DFT results

Calculations on V_O defect in amorphous Ga-Zn oxide, Ga/Zn = 5/1 (S4 (174-atom structural model)) with HSE06 (relaxed in HSE06) + transition-state theory with r2SCAN prefactors (remark: a learned potential made the glass; not checked against measurements; corrected for the glass's own relaxation) yield a log10 D$_{eff}$ [cm²/s] (T = 100 °C, E$_{F}$ = CBM, trapping at q = 0) of -38.1.
With HISS, we obtain for a Si vacancy near the interface of nitrided SiO2 on Si0.75Ge0.25(110) strained to Si (in Si$_{0.75}$Ge$_{0.25}$, 2.7 Å off interface 1, site with 2 Ge and 2 Si bonds, E$_{F}$ − E$_{VBM}$(Si$_{0.75}$Ge$_{0.25}$) = 0, Si as reservoir) (remark: one site in one model; not checked against measurements) a formation energy (q = -1) of 4.36 eV and a formation energy (q = -2) of 5.58 eV.
With HSE06 on r2SCAN geometries, we obtain for a Zn atom (neighbours O at 2.00, 2.02 and 2.06 Å; H at 1.61 Å; nearest metal Zn at 3.07 Å; 1.61 Å from the defect) at an O vacancy with one H 2.4 Å away (charge -1; as H on metal; the missing O was bonded to 2 In and 2 Zn; the metals nearest to the vacant site are In at 1.8 Å, Zn at 2.2 Å, In at 2.4 Å, Zn at 2.4 Å and Zn at 3.5 Å) in amorphous In-Zn oxide (In:Zn = 1:2) (remark: such values missed their lab check; a learned potential made the glass; it may ionize in a larger cell; metals trap two of the electrons, and in HSE06 such forms are almost never as stable as charge +1; the sign means little, as η is near 1) a nuclear quadrupole coupling constant C_Q of ⁶⁷Zn of 18.2 MHz and a quadrupole asymmetry parameter η of 0.94.
Calculations on Sn at the Σ9 (221)[1-10] symmetric tilt grain boundary in fcc Rh (substituting for Rh 3.6 Å from the boundary plane, one solute atom per 0.87 nm²) with r2SCAN meta-GGA (remark: this method missed its lab check) yield an E$_{seg}$ relative to a substitutional site in bulk Rh (negative if bound) of -0.14 eV.
Calculations on the reaction Bi (second layer) + Ge (top layer) → Bi (top layer) + Ge (second layer) (direct exchange between the top two layers; the two bonded atoms swap places directly, with no adatom or vacancy to help) on clean Ge(001)-2×1 (2.56 nm² cell) with HSE06-D3(BJ)//r2SCAN+rVV10 (remark: not checked against measurements; its electronic state is in doubt; may be too high, as neighbouring dimers tilt alike at a saddle) yield a barrier height of 0.96 eV and an activation energy of the reverse reaction of 1.91 eV.
With HSE06 hybrid DFT, we obtain for N_O + F near the interface of amorphous SiO$_{2}$ on amorphous InGaZnO$_{4}$ (3.0 Å into the a-InGaZnO$_{4}$ from interface 1) (remark: one site in one model; its depth differs with its charge; this method missed its lab check) an isotropic HFCC (14N) of the atom with the largest spin population, charge state -1 of 23.4 MHz.
Calculations on a ferroelectric o-phase (Pca21) Hf$_{0.5}$Zr$_{0.5}$O$_{2}$ (111) layer between two grounded Ru (0001) contacts (6 cation planes thick, ordered alloy, hcp Ru strained to fit the film, abrupt single-domain model, polarization counted from cubic fluorite, with Sn in place of all the outermost cations at its top interface) with r2SCAN+rVV10 (remark: not checked against measurements; such voltages were far off in lab checks, mostly with the wrong sign) yield a built-in bias from the top-minus-bottom electron barrier difference at zero electric displacement of 0.34 V.
With RPBE on r2SCAN geometries, we obtain for vacancy-mediated Mg diffusion in cubic Ni$_{3}$Si (#221) (replacing nickel, with a nickel-site vacancy as its partner) (remark: not checked against measurements; an upper bound; activation energies built on it missed their lab check) an E$_{m}$ (3D) of 1.02 eV and a peak energy of the highest impurity–vacancy exchange step, measured from the most strongly bound impurity–vacancy pair of 0.29 eV.
With r2SCAN+rVV10, we obtain for a surface O atom (bonded to H and Hf, and to Hf of the adsorbate; 0.1 Å above the adsorbate-free surface's top heavy atom) beside reacted Hf(NEtMe)4 (turned into C12H33HfN4 (with H from the slab, on O)) on amorphous HfO$_{2}$ bearing 6.7 OH groups per square nanometer (surface coverage 0.42 nm⁻²) (remark: one small patch, and a learned potential made the glass; other products may be lower) a r(O-H) of 0.96 Å, a r(O-Hf) of 2.10 Å and an oxygen–hafnium bond distance to the adsorbate of 2.29 Å.
With r2SCAN+rVV10//rev-vdW-DF2, we obtain for the reaction Ir(acac)(CO)2(g) + 27/2 O3(g) → Ir(s) + 7 CO2(g) + 27/2 O2(g) + 7/2 H2O(g) (acac: acetylacetonate) (remark: this method missed its lab check, putting depositions too far uphill) a ΔE$_{elec}$ of reaction of -52.63 eV, a reaction free energy at 200 °C with each gas at 1 bar of -58.78 eV, a reaction free energy at 300 °C with each gas at 1 bar of -60.10 eV and a reaction free energy at 400 °C with each gas at 1 bar of -61.39 eV.
With r2SCAN+rVV10, we obtain for a gain peak (mostly the scissor of NH2 bonded to Si) in the infrared difference spectrum (after less before, reacting groups only, field normal to the surface, 20 cm-1 line width) of the step N-H* + HfI4 → N-HfI3* + HI on β-Si$_{3}$N$_{4}$(0001) with NH$_{2}$ and NH coverages of 6.0 and 6.0 nm⁻² (1.5 nm² surface cell) (remark: such values missed their lab check in r2SCAN+rVV10; the product may have lower forms) a ν̃_harm of 1575 1/cm.
Calculations on the arsenic vacancy near the interface between Al$_{2}$O$_{3}$ and In-terminated InAs(001) (5.1 Å into the InAs from interface 1, the upper cation-terminated (001) face of InAs against Al$_{2}$O$_{3}$, site bonded to 4 In) with HSE06 hybrid DFT (remark: one site in one model; this method missed its lab check) yield a disproportionation energy U_eff for 2 D^q → D^(q+1) + D^(q−1), q = 0 of -0.20 eV and a disproportionation energy U_eff for 2 D^q → D^(q+1) + D^(q−1), q = -1 of 0.56 eV.
With r2SCAN+rVV10, we obtain for the band of the in-plane vibration of H bonded to three Mo (mixed with the up-and-down vibration of H bonded to three Mo; 2 modes per cell) at the reacting site before the step SiH3* → SiH2* + H* (earlier: SiH4 dissociates at its bond to H) on clean (110) surface of molybdenum (1.1 nm² surface cell) (remark: such values missed their lab check in r2SCAN+rVV10) an intensity-weighted average harmonic wavenumber of 767 1/cm and a harmonic frequency of the deuterated isotopologue (D replacing H) of 543 1/cm.
With PBEsol (partly with r2SCAN force constants) + T-matrix and Boltzmann transport, we obtain for the point defect $\mathrm{H_{P}}$ in zinc-blende BP (#216) (charge state -1, 1 unpaired electron, off-center H, free-carrier scattering neglected, defect concentration 1×10²⁰ cm⁻³, T = 300 K, RTA) (remark: the same calculation in r2SCAN missed its lab check on dopants that give free carriers; leaves out scattering by the defect's spin or reorientation; from a small supercell, whose images affect the defect strongly) a phonon frequency at 50% thermal conductivity accumulation of 2.7 THz and a phonon mean free path Λ corresponding to a normalized cumulative thermal conductivity of 50% of 630 nm.
With rev-vdW-DF2, we obtain for the band of the Si-O stretch of OH bonded to Si and Sn (one mode per cell) at the reacting site after the step Sn-O-H* + HfCl4 → Sn-O-HfCl3* + HCl (earlier: SnCl4 binds at O-H and loses Cl as HCl, then H2O replaces the grafted group's Cl with OH, releasing HCl (three times)) on hydroxylated (101) face of α-cristobalite SiO$_{2}$ with 4.9 OH nm⁻² present as single silanols (1.6 nm² surface cell) (remark: the product may have lower forms) an average length of the stretching bonds of 1.704 Å.
Calculations on transition state 1 of the Si(OH)$_{2}$F-GeH$_{3}$ + HF$_{2}$⁻ reaction in water (Si–Ge scission, cluster model of SiGe) (3 further explicit waters, etchant at 1 mol/L, associative path; at this point: Si-F forms) with ωB97M-V/SMD//B3LYP-D4 yield a bond order (Wiberg) of the Si–Ge linkage to the departing fragment of 0.88, an intrinsic atomic orbital partial charge on the central silicon atom of 1.62 e, a partial charge on the leaving germanium from intrinsic atomic orbital analysis of 0.13 e and a WBI(Si–F, forming) of 0.16.